Relaxed structures from a DFT study of Sn on Si's site at the Si core of the basal 90° Shockley partial in SiC (P63mc)

They can include metastable forms and reference structures, such as a clean host or a free molecule. Learned potentials proposed many of the starting structures, and made any amorphous part.

The defect in the dipole's cell (C448Si447Sn, charge +1, net moment 1 μB), relaxed in r2SCAN:
896
Lattice="19.5304 -20.1947 -1.4829 17.7455 20.1947 1.5496 0 0 12.3107" pbc="T T T"
C 7.011 -2.977 -0.084
Si 5.333 -2.252 -0.104
C 19.1 -17.97 -0.034
Si 20.901 -17.346 -0.036
C 20.981 -15.452 -0.011
C 15.685 -15.424 -0.013
Si 17.462 -14.8 -0.008
Si 22.775 -14.829 -0.005
C 17.497 -12.909 0.014
C 22.813 -12.923 0.022
Si 15.735 -12.274 0.015
Si 21.04 -12.289 0.021
Si 26.388 -12.319 0.045
C 10.428 -10.411 0.025
C 15.734 -10.396 0.034
C 21.049 -10.394 0.04
Si 13.962 -9.776 0.034
Si 19.27 -9.762 0.041
Si 24.617 -9.754 0.049
C 8.647 -7.947 0.006
Si 10.419 -7.353 0.038
C 31.82 -5.323 0.03
Si 6.934 -4.85 -0.033
Si 28.18 -4.597 0.029
C 33.745 -2.812 -0.002
C 28.168 -2.617 -0.013
Si 31.983 -2.159 -0.013
C 26.398 -10.401 0.05
C 13.939 -7.899 0.053
C 19.246 -7.865 0.061
C 24.614 -7.837 0.064
C 29.977 -7.836 0.052
Si 15.694 -7.258 0.061
Si 21.018 -7.235 0.066
Si 26.4 -7.192 0.067
C 10.411 -5.505 0.062
C 15.641 -5.375 0.086
C 20.961 -5.342 0.088
C 26.385 -5.273 0.084
Si 12.137 -4.817 0.085
Si 17.388 -4.728 0.091
Si 22.727 -4.698 0.096
C 12.082 -2.932 0.133
C 17.273 -2.835 0.115
C 22.592 -2.8 0.139
Si 15.477 -2.218 0.125
Si 20.775 -2.189 0.127
C 20.571 -0.303 0.143
Si 18.763 0.325 0.132
Si 10.319 -2.406 0.157
Si 26.208 -2.092 0.159
C 15.253 -0.333 0.153
Si 13.425 0.279 0.199
Si 24.026 0.382 0.184
C 25.84 -0.215 0.283
C 9.896 -0.573 0.453
C 8.308 -0.557 1.1
C 29.531 -0.195 1.316
C 4.438 -2.874 1.447
Si 7.889 -2.39 1.442
Si 2.716 -2.213 1.45
C 2.93 -0.318 1.41
Si 4.76 0.293 1.364
Si 31.402 0.403 1.438
C 4.937 2.183 1.428
Si 6.777 2.767 1.437
Si 18.246 -17.332 1.507
C 23.655 -15.473 1.53
C 18.326 -15.442 1.527
Si 14.833 -14.774 1.53
Si 20.11 -14.813 1.531
Si 7.766 -7.346 1.538
C 7.779 -5.492 1.521
C 30.992 -2.756 1.528
Si 34.677 -2.188 1.527
Si 29.191 -2.079 1.501
C 34.874 -0.292 1.491
Si 36.684 0.334 1.501
C 31.576 2.28 1.504
Si 33.361 2.886 1.514
Si 28.173 3.027 1.521
C 6.819 4.675 1.493
C 28.178 4.868 1.544
Si 29.949 5.456 1.539
C 12.208 9.773 1.55
Si 10.431 10.429 1.544
C 15.801 12.308 1.529
C 21.1 12.286 1.533
Si 17.586 12.931 1.527
Si 22.871 12.891 1.535
Si 12.246 12.966 1.529
C 17.646 14.825 1.505
C 22.908 14.766 1.511
Si 14.106 15.481 1.504
Si 19.437 15.453 1.5
C 19.556 17.35 1.469
Si 17.814 17.995 1.47
C 14.854 -12.894 1.551
C 20.149 -12.915 1.555
C 25.486 -12.948 1.576
Si 13.091 -12.267 1.553
Si 18.382 -12.283 1.556
Si 23.711 -12.299 1.566
C 13.086 -10.404 1.569
C 18.386 -10.395 1.576
C 23.723 -10.393 1.583
Si 11.312 -9.802 1.567
Si 16.612 -9.764 1.577
Si 21.94 -9.758 1.583
Si 27.292 -9.757 1.593
C 11.3 -7.942 1.578
C 16.585 -7.875 1.597
C 21.926 -7.852 1.601
C 27.298 -7.829 1.6
Si 13.052 -7.295 1.593
Si 18.348 -7.244 1.603
Si 23.705 -7.214 1.605
Si 29.082 -7.184 1.587
C 13.017 -5.423 1.62
C 18.29 -5.356 1.626
C 23.664 -5.31 1.626
C 29.095 -5.245 1.573
Si 9.541 -4.915 1.602
Si 14.749 -4.751 1.63
Si 20.046 -4.716 1.632
Si 25.446 -4.654 1.632
Si 30.925 -4.668 1.561
C 10.509 2.085 1.649
C 21.251 2.232 1.647
C 26.436 2.393 1.636
Si 12.302 2.768 1.648
Si 17.697 2.839 1.641
Si 22.983 2.888 1.644
C 12.236 4.671 1.604
C 17.613 4.727 1.612
C 22.92 4.768 1.613
Si 8.626 5.284 1.561
Si 14.019 5.33 1.604
Si 19.376 5.368 1.608
Si 24.658 5.445 1.601
C 8.635 7.216 1.554
C 13.992 7.237 1.579
C 19.338 7.26 1.584
C 24.641 7.31 1.581
C 29.953 7.322 1.56
Si 12.204 7.86 1.569
Si 17.557 7.88 1.579
Si 22.866 7.903 1.581
Si 28.179 7.929 1.565
C 17.551 9.771 1.557
C 22.856 9.772 1.563
Si 15.777 10.406 1.55
Si 21.087 10.401 1.556
Si 26.397 10.386 1.567
C 9.556 -3.085 1.667
C 14.648 -2.859 1.661
C 19.921 -2.822 1.659
C 25.354 -2.745 1.69
Si 12.864 -2.259 1.682
Si 18.115 -2.202 1.658
Si 23.48 -2.162 1.671
C 17.917 -0.316 1.672
C 23.233 -0.276 1.721
Si 16.102 0.309 1.684
Si 21.415 0.342 1.683
C 15.937 2.202 1.651
C 12.575 -0.377 1.764
Si 26.557 0.566 1.824
Si 10.703 0.186 1.893
Si 7.492 0.207 2.747
C 5.619 -0.359 2.874
Si 28.897 0.567 2.871
C 19.101 -17.97 3.042
Si 20.902 -17.346 3.042
Si 6.934 -4.85 3.045
C 7.011 -2.977 2.993
Si 5.334 -2.252 2.973
C 32.219 -0.263 2.981
Si 2.074 0.321 2.958
Si 34.035 0.351 3.023
C 7.684 2.105 2.967
C 2.239 2.212 2.981
C 34.2 2.239 3.05
Si 4.056 2.825 2.975
Si 5.929 5.33 3.033
C 14.98 14.839 3.045
C 20.29 14.809 3.044
Si 22.071 15.424 3.04
Si 16.783 15.464 3.04
C 16.899 17.363 3.016
C 20.982 -15.452 3.066
C 15.687 -15.424 3.065
Si 17.463 -14.8 3.07
Si 22.775 -14.829 3.073
C 17.497 -12.908 3.091
C 22.813 -12.924 3.099
Si 15.736 -12.274 3.093
Si 21.04 -12.288 3.098
Si 26.387 -12.32 3.122
C 10.428 -10.411 3.103
C 15.734 -10.396 3.111
C 21.05 -10.392 3.117
C 26.398 -10.402 3.128
Si 13.962 -9.776 3.112
Si 19.27 -9.761 3.118
Si 24.618 -9.753 3.126
C 8.647 -7.947 3.083
C 13.939 -7.899 3.13
C 19.248 -7.864 3.138
C 24.615 -7.834 3.141
C 29.976 -7.832 3.127
Si 10.419 -7.353 3.116
Si 15.693 -7.258 3.139
Si 21.019 -7.233 3.143
Si 26.4 -7.19 3.141
C 10.411 -5.505 3.14
C 31.815 -5.319 3.101
Si 28.183 -4.597 3.112
C 33.735 -2.811 3.069
C 28.176 -2.62 3.08
Si 31.967 -2.157 3.055
C 28.998 2.395 3.054
Si 9.544 2.691 3.139
Si 30.773 2.953 3.054
C 9.527 4.624 3.118
C 14.935 4.709 3.149
C 25.547 4.836 3.137
C 30.807 4.818 3.076
Si 11.319 5.294 3.133
Si 16.707 5.354 3.145
Si 22.026 5.388 3.147
Si 27.301 5.474 3.095
C 11.31 7.217 3.11
C 16.671 7.252 3.121
C 21.994 7.272 3.123
C 27.294 7.331 3.102
Si 9.53 7.859 3.094
Si 14.884 7.871 3.114
Si 20.217 7.887 3.119
Si 25.519 7.922 3.114
C 9.537 9.782 3.082
C 14.883 9.77 3.093
C 20.207 9.77 3.098
C 25.511 9.779 3.107
Si 13.106 10.411 3.086
Si 18.438 10.404 3.092
Si 23.737 10.392 3.099
C 13.13 12.324 3.069
C 18.458 12.3 3.069
C 23.739 12.263 3.079
Si 14.923 12.941 3.065
Si 20.235 12.92 3.068
C 15.64 -5.375 3.164
C 20.965 -5.34 3.165
C 26.386 -5.266 3.155
Si 12.137 -4.817 3.163
Si 17.386 -4.728 3.169
Si 22.733 -4.696 3.171
C 12.082 -2.932 3.211
C 17.268 -2.836 3.193
C 22.614 -2.8 3.201
Si 10.319 -2.406 3.235
Si 15.475 -2.219 3.203
Si 20.783 -2.19 3.196
Si 26.248 -2.096 3.204
C 15.252 -0.334 3.231
C 20.579 -0.304 3.215
Si 18.766 0.324 3.207
C 13.244 2.17 3.2
C 18.605 2.216 3.183
C 23.874 2.268 3.189
Si 15.017 2.818 3.184
Si 20.354 2.855 3.18
Si 25.573 2.982 3.186
C 20.274 4.74 3.151
Si 13.424 0.279 3.277
Si 24.057 0.388 3.264
C 25.93 -0.213 3.373
C 9.896 -0.573 3.531
C 8.308 -0.557 4.178
C 29.618 -0.202 4.404
Si 4.759 0.293 4.441
C 4.438 -2.874 4.524
Si 7.889 -2.39 4.519
Si 2.716 -2.213 4.527
C 2.93 -0.318 4.488
Si 31.426 0.392 4.519
C 4.937 2.183 4.506
Si 6.777 2.766 4.515
C 19.558 17.35 4.546
Si 17.816 17.995 4.546
C 18.006 19.891 4.52
Si 18.247 -17.332 4.585
C 23.655 -15.473 4.608
C 18.327 -15.442 4.605
Si 14.835 -14.773 4.608
Si 20.11 -14.813 4.609
C 14.856 -12.892 4.628
C 20.149 -12.914 4.632
Si 13.092 -12.266 4.631
Si 18.382 -12.283 4.633
Si 23.711 -12.299 4.644
C 13.087 -10.403 4.646
Si 11.312 -9.801 4.645
Si 7.766 -7.346 4.616
C 7.779 -5.492 4.599
Si 30.93 -4.67 4.639
C 31.005 -2.764 4.607
Si 34.678 -2.188 4.599
Si 29.214 -2.074 4.583
C 34.877 -0.292 4.565
Si 36.686 0.334 4.576
C 31.584 2.277 4.582
Si 33.364 2.886 4.593
Si 28.164 3.032 4.623
C 6.819 4.675 4.571
C 28.178 4.874 4.624
Si 8.626 5.284 4.638
Si 29.948 5.458 4.622
C 8.635 7.215 4.632
C 29.953 7.323 4.639
Si 12.204 7.86 4.647
Si 28.179 7.929 4.642
C 12.207 9.774 4.627
C 17.551 9.771 4.634
C 22.856 9.771 4.64
Si 10.431 10.43 4.62
Si 15.777 10.405 4.628
Si 21.088 10.4 4.634
Si 26.397 10.387 4.644
C 15.802 12.308 4.606
C 21.1 12.286 4.611
Si 17.587 12.931 4.604
Si 22.871 12.891 4.613
Si 12.245 12.968 4.603
C 17.647 14.824 4.582
C 22.908 14.766 4.588
Si 14.103 15.482 4.579
Si 19.438 15.452 4.577
C 25.486 -12.948 4.654
C 18.386 -10.395 4.653
C 23.723 -10.393 4.66
Si 16.612 -9.764 4.654
Si 21.94 -9.758 4.66
Si 27.292 -9.757 4.669
C 11.3 -7.942 4.655
C 16.585 -7.875 4.674
C 21.926 -7.852 4.679
C 27.299 -7.83 4.675
Si 13.052 -7.295 4.671
Si 18.348 -7.244 4.68
Si 23.705 -7.215 4.683
Si 29.083 -7.185 4.664
C 13.017 -5.423 4.698
C 18.29 -5.356 4.702
C 23.665 -5.311 4.702
C 29.098 -5.246 4.651
Si 9.541 -4.915 4.68
Si 14.749 -4.751 4.707
Si 20.046 -4.716 4.707
Si 25.447 -4.654 4.7
C 9.556 -3.085 4.745
C 14.648 -2.859 4.74
C 19.922 -2.822 4.728
C 25.356 -2.745 4.714
Si 18.116 -2.202 4.731
Si 23.484 -2.164 4.737
C 17.918 -0.316 4.746
C 10.509 2.085 4.726
C 15.937 2.202 4.728
C 21.252 2.231 4.722
C 26.433 2.396 4.725
Si 12.302 2.768 4.726
Si 17.698 2.838 4.717
Si 22.985 2.885 4.726
C 12.236 4.671 4.682
C 17.613 4.727 4.689
C 22.921 4.766 4.688
Si 14.019 5.33 4.681
Si 19.376 5.368 4.685
Si 24.66 5.442 4.675
C 13.992 7.238 4.656
C 19.338 7.259 4.661
C 24.642 7.308 4.655
Si 17.557 7.88 4.656
Si 22.866 7.901 4.657
Si 12.864 -2.259 4.76
C 12.575 -0.377 4.842
C 23.244 -0.278 4.788
Si 16.102 0.309 4.76
Si 21.421 0.342 4.752
Si 10.703 0.186 4.971
Si 26.636 0.559 4.99
Si 7.492 0.207 5.824
Si 28.843 0.553 5.917
C 5.619 -0.359 5.952
Si 2.074 0.321 6.035
C 7.684 2.105 6.045
C 19.102 -17.97 6.121
Si 20.902 -17.346 6.12
C 20.982 -15.452 6.144
C 15.689 -15.424 6.142
Si 17.464 -14.8 6.147
Si 6.934 -4.85 6.123
C 7.011 -2.977 6.071
C 33.752 -2.816 6.141
Si 5.333 -2.252 6.051
Si 31.993 -2.159 6.126
C 32.244 -0.266 6.06
Si 34.044 0.35 6.102
C 2.239 2.212 6.059
C 34.205 2.239 6.128
C 29.013 2.399 6.131
Si 4.055 2.825 6.053
Si 30.772 2.951 6.132
Si 5.929 5.33 6.111
C 13.13 12.324 6.144
C 18.458 12.3 6.147
Si 14.923 12.94 6.141
Si 20.235 12.92 6.145
C 14.98 14.838 6.119
C 20.29 14.809 6.121
Si 22.071 15.424 6.118
Si 16.783 15.464 6.116
C 16.9 17.363 6.089
Si 22.776 -14.829 6.151
C 17.498 -12.908 6.168
C 22.813 -12.923 6.177
Si 15.736 -12.274 6.17
Si 21.04 -12.289 6.175
Si 26.388 -12.319 6.2
C 10.428 -10.41 6.18
C 15.734 -10.396 6.189
C 21.049 -10.394 6.194
C 26.398 -10.401 6.206
Si 13.962 -9.775 6.189
Si 19.27 -9.762 6.196
Si 24.618 -9.754 6.203
C 8.647 -7.947 6.161
C 13.939 -7.898 6.207
C 19.246 -7.865 6.215
C 24.614 -7.837 6.218
C 29.978 -7.838 6.201
Si 10.419 -7.353 6.194
Si 15.694 -7.257 6.216
Si 21.018 -7.235 6.221
Si 26.401 -7.193 6.214
C 10.411 -5.505 6.218
C 15.641 -5.375 6.241
C 20.962 -5.343 6.241
C 26.388 -5.275 6.223
C 31.822 -5.326 6.176
Si 12.137 -4.817 6.241
Si 17.388 -4.728 6.246
Si 22.728 -4.699 6.246
Si 28.184 -4.595 6.189
C 28.178 -2.611 6.16
Si 26.212 -2.086 6.248
Si 9.544 2.691 6.217
C 9.527 4.624 6.196
C 14.935 4.709 6.226
C 20.274 4.74 6.228
C 25.542 4.846 6.213
C 30.813 4.82 6.154
Si 11.319 5.294 6.211
Si 16.708 5.353 6.223
Si 22.026 5.39 6.222
Si 27.298 5.478 6.173
C 11.31 7.217 6.188
C 16.671 7.251 6.198
C 21.994 7.273 6.199
C 27.294 7.334 6.179
Si 9.53 7.859 6.171
Si 14.884 7.87 6.192
Si 20.217 7.887 6.196
Si 25.518 7.921 6.191
C 9.537 9.781 6.159
C 14.883 9.77 6.17
C 20.207 9.77 6.176
C 25.51 9.779 6.184
Si 13.106 10.411 6.163
Si 18.438 10.404 6.169
Si 23.736 10.392 6.177
C 23.739 12.263 6.157
C 12.082 -2.933 6.289
C 17.273 -2.835 6.27
C 22.596 -2.801 6.262
Si 10.319 -2.406 6.312
Si 15.477 -2.218 6.281
Si 20.778 -2.19 6.265
C 15.253 -0.334 6.308
C 20.579 -0.303 6.286
Si 18.767 0.324 6.281
C 13.244 2.17 6.277
C 18.604 2.216 6.259
C 23.866 2.268 6.27
Si 15.017 2.818 6.261
Si 20.353 2.854 6.256
Si 25.563 2.991 6.256
Si 13.425 0.279 6.354
Si 24.044 0.377 6.353
C 25.837 -0.219 6.461
C 9.896 -0.573 6.609
C 8.308 -0.557 7.256
C 29.638 -0.202 7.468
Si 4.759 0.293 7.519
C 4.437 -2.874 7.602
Si 7.889 -2.39 7.597
Si 2.714 -2.213 7.605
Si 29.277 -2.073 7.635
C 2.929 -0.318 7.566
C 34.881 -0.293 7.646
Si 31.424 0.386 7.588
C 4.936 2.183 7.584
Si 6.777 2.767 7.593
C 6.819 4.675 7.649
C 19.556 17.35 7.623
Si 17.815 17.995 7.623
C 18.005 19.891 7.598
Si 18.247 -17.332 7.662
C 23.655 -15.473 7.686
C 18.327 -15.442 7.682
Si 14.834 -14.774 7.684
Si 20.11 -14.813 7.687
C 14.856 -12.893 7.706
C 20.149 -12.915 7.71
C 25.487 -12.948 7.732
Si 13.093 -12.265 7.708
Si 18.382 -12.283 7.711
Si 23.711 -12.298 7.722
C 13.087 -10.402 7.724
C 18.386 -10.395 7.731
C 23.723 -10.392 7.738
Si 11.312 -9.801 7.722
Si 16.612 -9.764 7.732
Si 21.938 -9.761 7.738
Si 27.291 -9.754 7.749
C 11.3 -7.942 7.733
Si 7.766 -7.346 7.694
Si 13.052 -7.295 7.749
Si 29.087 -7.191 7.737
C 7.779 -5.492 7.676
C 29.11 -5.264 7.717
Si 30.942 -4.674 7.71
C 25.263 -2.811 7.673
C 31.044 -2.771 7.667
Si 34.68 -2.188 7.678
Si 36.686 0.333 7.656
C 31.589 2.274 7.659
Si 33.364 2.884 7.67
Si 28.168 3.038 7.687
C 28.181 4.88 7.7
Si 8.626 5.284 7.716
Si 29.95 5.46 7.698
C 8.635 7.216 7.71
C 13.992 7.237 7.734
C 19.339 7.26 7.739
C 24.641 7.311 7.734
C 29.954 7.326 7.716
Si 12.204 7.859 7.724
Si 17.557 7.88 7.734
Si 22.866 7.902 7.735
Si 28.18 7.93 7.72
C 12.208 9.773 7.704
C 17.551 9.771 7.712
C 22.855 9.772 7.718
Si 10.432 10.428 7.696
Si 15.777 10.405 7.705
Si 21.087 10.401 7.711
Si 26.396 10.386 7.722
C 15.801 12.308 7.684
C 21.099 12.286 7.689
Si 17.586 12.931 7.681
Si 22.871 12.891 7.69
Si 12.247 12.964 7.679
C 17.646 14.824 7.659
C 22.908 14.766 7.666
Si 14.109 15.479 7.654
Si 19.437 15.453 7.655
C 16.585 -7.875 7.752
C 21.921 -7.859 7.756
C 27.297 -7.823 7.754
Si 18.348 -7.244 7.758
Si 23.698 -7.224 7.76
C 13.017 -5.422 7.776
C 18.291 -5.356 7.78
C 23.651 -5.33 7.778
Si 9.541 -4.915 7.758
Si 14.749 -4.751 7.785
Si 20.048 -4.716 7.785
Si 25.426 -4.679 7.754
C 9.556 -3.085 7.823
C 14.649 -2.859 7.817
C 19.93 -2.821 7.808
Si 12.865 -2.259 7.838
Si 18.12 -2.202 7.81
Si 23.456 -2.167 7.799
C 17.92 -0.316 7.823
Si 16.104 0.309 7.837
Si 21.41 0.34 7.833
C 10.509 2.085 7.804
C 15.937 2.202 7.805
C 21.244 2.232 7.8
C 26.432 2.424 7.787
Si 12.303 2.768 7.803
Si 17.698 2.838 7.795
Si 22.975 2.893 7.798
C 12.236 4.671 7.76
C 17.614 4.726 7.766
C 22.917 4.773 7.764
Si 14.02 5.33 7.759
Si 19.377 5.368 7.762
Si 24.658 5.445 7.752
C 12.576 -0.377 7.92
C 23.212 -0.278 7.872
Si 10.704 0.186 8.048
Si 26.614 0.592 8.031
Si 7.492 0.207 8.902
C 5.619 -0.359 9.03
Si 28.833 0.543 8.96
C 7.011 -2.977 9.149
Si 5.333 -2.252 9.129
C 32.242 -0.267 9.14
Si 2.073 0.321 9.114
C 7.684 2.105 9.122
C 2.239 2.213 9.137
Si 4.055 2.825 9.131
C 19.1 -17.97 9.2
Si 20.901 -17.346 9.198
C 20.982 -15.452 9.222
C 15.688 -15.425 9.22
Si 17.463 -14.801 9.224
Si 22.775 -14.829 9.229
C 17.497 -12.908 9.246
Si 15.736 -12.274 9.248
C 8.647 -7.947 9.239
Si 6.934 -4.85 9.2
C 33.75 -2.815 9.225
C 28.393 -2.687 9.216
Si 31.99 -2.158 9.209
Si 34.041 0.349 9.18
C 34.206 2.238 9.206
C 29.005 2.393 9.203
Si 30.767 2.946 9.203
C 30.811 4.818 9.23
Si 5.929 5.33 9.189
Si 27.298 5.479 9.248
Si 9.53 7.86 9.249
C 9.537 9.784 9.237
C 14.883 9.77 9.248
Si 13.106 10.411 9.241
Si 18.437 10.405 9.247
C 13.129 12.324 9.223
C 18.458 12.3 9.225
C 23.738 12.263 9.235
Si 14.923 12.94 9.219
Si 20.234 12.92 9.223
C 14.98 14.838 9.198
C 20.29 14.809 9.199
Si 22.071 15.424 9.196
Si 16.783 15.464 9.194
C 16.901 17.362 9.168
C 22.813 -12.924 9.255
Si 21.04 -12.289 9.253
Si 26.388 -12.319 9.278
C 10.428 -10.411 9.258
C 15.734 -10.396 9.267
C 21.049 -10.395 9.273
C 26.398 -10.401 9.283
Si 13.962 -9.775 9.267
Si 19.27 -9.762 9.274
Si 24.619 -9.753 9.281
C 13.939 -7.898 9.286
C 19.246 -7.866 9.294
C 24.615 -7.833 9.296
C 29.977 -7.835 9.282
Si 10.419 -7.353 9.271
Si 15.694 -7.257 9.294
Si 21.017 -7.236 9.299
Si 26.4 -7.178 9.297
C 10.411 -5.505 9.295
C 15.642 -5.374 9.319
C 20.962 -5.342 9.32
C 31.821 -5.323 9.258
C 26.386 -5.236 9.309
Si 12.137 -4.817 9.318
Si 17.388 -4.728 9.324
Si 22.732 -4.703 9.326
Si 28.229 -4.622 9.262
C 17.274 -2.835 9.348
C 18.603 2.216 9.339
C 23.847 2.291 9.345
Si 9.544 2.691 9.294
Si 15.018 2.818 9.339
Si 20.351 2.855 9.335
Si 25.559 2.991 9.33
C 9.527 4.625 9.274
C 14.935 4.709 9.304
C 20.274 4.74 9.307
C 25.541 4.847 9.292
Si 11.32 5.294 9.288
Si 16.708 5.353 9.3
Si 22.025 5.391 9.301
C 11.31 7.217 9.265
C 16.671 7.252 9.276
C 21.994 7.274 9.278
C 27.294 7.335 9.257
Si 14.884 7.87 9.27
Si 20.217 7.888 9.274
Si 25.518 7.922 9.269
C 20.207 9.77 9.254
C 25.51 9.78 9.262
Si 23.736 10.392 9.254
C 12.082 -2.932 9.366
C 22.617 -2.804 9.355
Si 10.319 -2.406 9.39
Si 15.478 -2.218 9.358
Si 20.785 -2.189 9.351
Sn 26.312 -2.081 9.354
C 15.255 -0.333 9.385
C 20.572 -0.303 9.37
Si 13.426 0.279 9.432
Si 18.764 0.324 9.361
Si 24.003 0.411 9.428
C 13.245 2.17 9.355
C 25.797 -0.031 9.547
C 9.896 -0.573 9.686
C 8.308 -0.557 10.333
C 29.622 -0.204 10.54
C 2.93 -0.318 10.644
Si 4.759 0.293 10.597
Si 18.245 -17.332 10.74
C 4.437 -2.874 10.68
Si 7.889 -2.39 10.674
Si 2.715 -2.213 10.683
Si 29.277 -2.073 10.744
C 34.871 -0.292 10.729
Si 36.682 0.334 10.736
Si 31.412 0.387 10.658
C 4.937 2.183 10.662
C 31.586 2.274 10.734
Si 6.777 2.767 10.67
Si 33.362 2.884 10.745
C 6.819 4.675 10.726
C 17.646 14.825 10.738
C 22.908 14.766 10.744
Si 14.108 15.48 10.734
Si 19.437 15.453 10.733
C 19.556 17.35 10.702
Si 17.814 17.995 10.703
C 18.003 19.892 10.678
C 23.655 -15.473 10.763
C 18.325 -15.442 10.761
Si 14.834 -14.773 10.761
Si 20.109 -14.813 10.765
C 14.856 -12.893 10.783
C 20.149 -12.915 10.788
C 25.487 -12.948 10.809
Si 13.092 -12.266 10.785
Si 18.382 -12.283 10.789
Si 23.711 -12.298 10.799
C 13.087 -10.403 10.802
C 18.386 -10.395 10.809
C 23.723 -10.392 10.815
Si 11.312 -9.801 10.8
Si 16.612 -9.764 10.81
Si 21.938 -9.76 10.816
Si 27.291 -9.754 10.825
C 11.301 -7.942 10.811
C 16.585 -7.875 10.83
C 21.922 -7.858 10.834
C 27.297 -7.822 10.832
Si 7.766 -7.346 10.771
Si 13.052 -7.295 10.826
Si 18.348 -7.244 10.836
Si 23.699 -7.222 10.839
Si 29.087 -7.19 10.824
C 7.779 -5.492 10.754
C 29.108 -5.26 10.814
Si 9.541 -4.915 10.835
Si 30.94 -4.674 10.798
C 31.042 -2.77 10.776
Si 34.676 -2.188 10.76
Si 28.168 3.042 10.76
C 12.236 4.671 10.837
C 17.614 4.727 10.845
C 22.917 4.774 10.847
C 28.181 4.883 10.776
Si 8.626 5.284 10.794
Si 14.02 5.33 10.837
Si 19.376 5.368 10.841
Si 24.658 5.446 10.83
Si 29.951 5.461 10.772
C 8.635 7.216 10.787
C 13.992 7.237 10.812
C 19.339 7.26 10.817
C 24.641 7.311 10.813
C 29.955 7.326 10.793
Si 12.204 7.86 10.802
Si 17.557 7.88 10.812
Si 22.866 7.902 10.814
Si 28.18 7.929 10.797
C 12.208 9.773 10.783
C 17.55 9.771 10.79
C 22.855 9.772 10.796
Si 10.432 10.429 10.775
Si 15.777 10.406 10.783
Si 21.087 10.401 10.789
Si 26.396 10.386 10.8
C 15.801 12.308 10.762
C 21.099 12.286 10.767
Si 17.586 12.931 10.76
Si 22.871 12.891 10.768
Si 12.246 12.965 10.759
C 13.017 -5.422 10.853
C 18.291 -5.356 10.858
C 23.651 -5.327 10.86
Si 14.75 -4.751 10.863
Si 20.048 -4.716 10.864
Si 25.424 -4.671 10.886
C 9.556 -3.085 10.9
C 14.649 -2.858 10.895
C 19.929 -2.821 10.888
Si 12.865 -2.259 10.915
Si 18.12 -2.201 10.889
Si 23.449 -2.165 10.921
C 17.919 -0.316 10.903
Si 16.103 0.309 10.916
Si 21.403 0.341 10.917
C 10.509 2.085 10.882
C 15.937 2.202 10.884
C 21.244 2.233 10.881
C 26.429 2.443 10.884
Si 12.303 2.768 10.881
Si 17.698 2.838 10.874
Si 22.973 2.896 10.878
C 25.255 -2.799 11.037
C 12.576 -0.377 10.997
C 23.202 -0.278 10.953
Si 10.704 0.186 11.126
Si 26.602 0.61 11.111
Si 7.492 0.207 11.979
Si 28.818 0.562 12.014
C 5.619 -0.359 12.107
C 32.211 -0.265 12.226
Si 2.074 0.321 12.192
C 7.684 2.105 12.2
C 2.239 2.212 12.214
Si 4.055 2.825 12.209
C 16.899 17.363 12.248
Si 34.031 0.352 12.264
C 34.2 2.239 12.285
C 29.011 2.398 12.274
Si 30.769 2.951 12.275
C 30.811 4.82 12.306
Si 5.929 5.33 12.266
Si 27.3 5.478 12.326
C 11.31 7.217 12.343
C 27.295 7.333 12.336
Si 9.53 7.86 12.327
Si 14.884 7.871 12.347
Si 25.518 7.921 12.348
C 9.537 9.784 12.315
C 14.883 9.771 12.326
C 20.207 9.77 12.332
C 25.51 9.779 12.34
Si 13.106 10.411 12.319
Si 18.437 10.405 12.325
Si 23.736 10.392 12.332
C 13.129 12.325 12.302
C 18.458 12.3 12.302
C 23.739 12.263 12.312
Si 14.922 12.941 12.298
Si 20.234 12.92 12.301
C 14.979 14.839 12.278
C 20.29 14.809 12.277
Si 22.071 15.424 12.274
Si 16.783 15.464 12.273
C 13.244 2.17 12.433
C 18.603 2.216 12.418
C 23.866 2.271 12.422
Si 9.544 2.691 12.372
Si 15.017 2.818 12.417
Si 20.351 2.855 12.414
Si 25.561 3.001 12.406
C 9.527 4.625 12.351
C 14.935 4.709 12.382
C 20.274 4.74 12.386
C 25.541 4.851 12.377
Si 11.319 5.294 12.366
Si 16.708 5.354 12.378
Si 22.025 5.392 12.381
C 16.671 7.252 12.354
C 21.994 7.274 12.357
Si 20.217 7.888 12.353
C 18.005 19.891 13.755
